Q: What does r2SCAN meta-GGA give for V_La[0] (next to 3 Au, 1 La and 12 Ni) in La3Ni8Au (space group Cm) (36-atom cell)?
A: The mean radial displacement of the defect's first coordination shell (positive outward) is -0.186 Å and the maximum atomic displacement in the host lattice is 2.695 Å.

Q: What does r2SCAN meta-GGA give for V_Co[0] in Ru2CoNiAl4 (space group P4/mmm) (32-atom cell)?
A: The mean radial displacement of the defect's first coordination shell (positive outward) is -0.008 Å and the maximum atomic displacement in the host lattice is 0.017 Å.

Q: What does r2SCAN meta-GGA give for V_Co[0] in Zr2CoZn (space group P4/mmm) (32-atom cell)?
A: The mean radial displacement of the defect's first coordination shell (positive outward) is -0.041 Å and the maximum atomic displacement in the host lattice is 0.052 Å.

Q: What does DFT (PBEsol) give for Pb_Se[0] (next to 4 Pb and 2 Sn) in Pb5Sn2Se7 (space group P-1) (28-atom cell)?
A: The mean radial displacement of the defect's first coordination shell (positive outward) is 0.059 Å and the maximum atomic displacement in the host lattice is 0.082 Å.